r²SCAN ΔSCF on r²SCAN+rVV10 geometries predicts that a surface Rh atom (bonded to H and 9 Rh; level with the adsorbate-free surface's top heavy atom; one of 6 alike) beside reacted SiH3Cl (split into ClSi (on Rh) and 3 × H (on Rh)) on clean (111) surface of rhodium (surface coverage 1.01 nm⁻²) (remark: its lab check passed, but had no case like this; other products may be lower) has a Rh 3d5/2 binding energy (referenced to the Fermi level, calibrated to one measured line) of 306.83 eV, a XPS chemical shift of Rh 3d5/2 from the substrate component of -0.39 eV, a Rh 3d5/2 BE shift from the substrate line (initial-state part only) of -0.43 eV and a final-state contribution to the Rh 3d5/2 core-level shift relative to the substrate peak of 0.04 eV.